According to r2SCAN + SOC, electrons in Zn2GeSiN4 (I-42m) has a thermoelectric power (TEP) at 900 K with doping of 1e+18 per cubic centimetre of -470 μV/K, a thermoelectric power (TEP) at 900 K with doping of 1e+19 per cubic centimetre of -275 μV/K and a thermoelectric power (TEP) at 900 K with doping of 1e+20 per cubic centimetre of -110 μV/K.
At the HSE06 + SOC level, holes in Sr2(NO3)(OH)3 (P-62m) (remark: The holes are so heavy that they may hop rather than move in bands, which the calculation assumes) shows a thermoelectric power (TEP) at 900 K with doping of 1e+18 per cubic centimetre of 892 μV/K, a thermoelectric power (TEP) at 900 K with doping of 1e+19 per cubic centimetre of 694 μV/K, a thermoelectric power (TEP) at 900 K with doping of 1e+20 per cubic centimetre of 496 μV/K and a thermoelectric power (TEP) at 900 K with doping of 1e+21 per cubic centimetre of 297 μV/K.
At the HSE06 + SOC level, hole carriers in ZrInCuS3 (Cmcm) shows a thermoelectric power (TEP) at 900 K with doping of 1e+18 per cubic centimetre of 607 μV/K, a thermoelectric power (TEP) at 900 K with doping of 1e+19 per cubic centimetre of 433 μV/K, a thermoelectric power (TEP) at 900 K with doping of 1e+20 per cubic centimetre of 241 μV/K and a thermoelectric power (TEP) at 900 K with doping of 1e+21 per cubic centimetre of 83 μV/K.
At the HSE06 + SOC level, conduction-band electrons in Nb6Ba3Si4O26 (P-62m) shows a thermoelectric power (TEP) at 900 K with doping of 1e+18 per cubic centimetre of -705 μV/K, a thermoelectric power (TEP) at 900 K with doping of 1e+19 per cubic centimetre of -506 μV/K, a thermoelectric power (TEP) at 900 K with doping of 1e+20 per cubic centimetre of -307 μV/K and a thermoelectric power (TEP) at 900 K with doping of 1e+21 per cubic centimetre of -115 μV/K.
According to r2SCAN + SOC, conduction-band electrons in BiCa2Ba2AsO (I4mm) (remark: The undoped crystal's own electrons and holes change the coefficient by 10 μV/K or more up to 10¹⁹ per cm³ at 600 K and up to 10¹⁹ at 900 K, and the second set's often at heavier doping and lower temperature too. Those values hang on the gap, and on giving electrons and holes the same relaxation time. r2SCAN usually makes a gap too narrow. HSE06 gives these bands a gap of 0.39 eV) has a thermoelectric power (TEP) at 900 K with doping of 1e+18 per cubic centimetre of -27 μV/K, a thermoelectric power (TEP) at 900 K with doping of 1e+19 per cubic centimetre of -148 μV/K and a thermoelectric power (TEP) at 900 K with doping of 1e+20 per cubic centimetre of -130 μV/K.
At the HSE06 + SOC level, conduction-band electrons in WScYO6 (P-31c) shows a thermoelectric power (TEP) at 900 K with doping of 1e+18 per cubic centimetre of -820 μV/K, a thermoelectric power (TEP) at 900 K with doping of 1e+19 per cubic centimetre of -621 μV/K, a thermoelectric power (TEP) at 900 K with doping of 1e+20 per cubic centimetre of -423 μV/K and a thermoelectric power (TEP) at 900 K with doping of 1e+21 per cubic centimetre of -225 μV/K.
At the r2SCAN + SOC level, hole carriers in SnAgSeF (P4/nmm) (remark: The undoped crystal's own electrons and holes change the coefficient by 10 μV/K or more up to 10¹⁸ per cm³ at 900 K, and the second set's often at heavier doping and lower temperature too. Those values hang on the gap, and on giving electrons and holes the same relaxation time. r2SCAN usually makes a gap too narrow. HSE06 gives these bands a gap of 1.60 eV) shows a thermoelectric power (TEP) at 900 K with doping of 1e+18 per cubic centimetre of 666 μV/K, a thermoelectric power (TEP) at 900 K with doping of 1e+19 per cubic centimetre of 541 μV/K, a thermoelectric power (TEP) at 900 K with doping of 1e+20 per cubic centimetre of 344 μV/K and a thermoelectric power (TEP) at 900 K with doping of 1e+21 per cubic centimetre of 145 μV/K.
At the HSE06 + SOC level, hole carriers in GaAuHf (P-6m2) shows a thermoelectric power (TEP) at 900 K with doping of 1e+18 per cubic centimetre of -14 μV/K, a thermoelectric power (TEP) at 900 K with doping of 1e+19 per cubic centimetre of -14 μV/K, a thermoelectric power (TEP) at 900 K with doping of 1e+20 per cubic centimetre of -12 μV/K and a thermoelectric power (TEP) at 900 K with doping of 1e+21 per cubic centimetre of 6 μV/K.
At the HSE06 + SOC level, conduction-band electrons in Sr3GeO5 (P4/ncc) shows a thermoelectric power (TEP) at 900 K with doping of 1e+18 per cubic centimetre of -518 μV/K, a thermoelectric power (TEP) at 900 K with doping of 1e+19 per cubic centimetre of -322 μV/K and a thermoelectric power (TEP) at 900 K with doping of 1e+20 per cubic centimetre of -143 μV/K.
According to r2SCAN + SOC, conduction-band electrons in AgSrTeF (P4/nmm) has a thermoelectric power (TEP) at 900 K with doping of 1e+18 per cubic centimetre of -473 μV/K, a thermoelectric power (TEP) at 900 K with doping of 1e+19 per cubic centimetre of -279 μV/K and a thermoelectric power (TEP) at 900 K with doping of 1e+20 per cubic centimetre of -116 μV/K.
According to HSE06 + SOC, electrons in BaAg2SiTe2Se2 (C2) has a thermoelectric power (TEP) at 900 K with doping of 1e+18 per cubic centimetre of -518 μV/K, a thermoelectric power (TEP) at 900 K with doping of 1e+19 per cubic centimetre of -336 μV/K, a thermoelectric power (TEP) at 900 K with doping of 1e+20 per cubic centimetre of -161 μV/K and a thermoelectric power (TEP) at 900 K with doping of 1e+21 per cubic centimetre of -82 μV/K.
At the HSE06 + SOC level, holes in AgInTe2 (I-42d) shows a thermoelectric power (TEP) at 900 K with doping of 1e+18 per cubic centimetre of 540 μV/K, a thermoelectric power (TEP) at 900 K with doping of 1e+19 per cubic centimetre of 403 μV/K, a thermoelectric power (TEP) at 900 K with doping of 1e+20 per cubic centimetre of 217 μV/K and a thermoelectric power (TEP) at 900 K with doping of 1e+21 per cubic centimetre of 82 μV/K.